First-principles data

| Compound | System | Functional | Remark | Rice-Wang change in work of separation per solute atom, solute at its most stable site on either fracture surface (negative if embrittling) [eV] |
|---|---|---|---|---|
| Mn at the Σ9 (114)[1-10] symmetric tilt grain boundary in fcc Ir | one solute atom per 1.25 nm² | RPBE | only its sign in r2SCAN was checked against measurements; the parted cell's thin grains changed as it relaxed | -0.09 |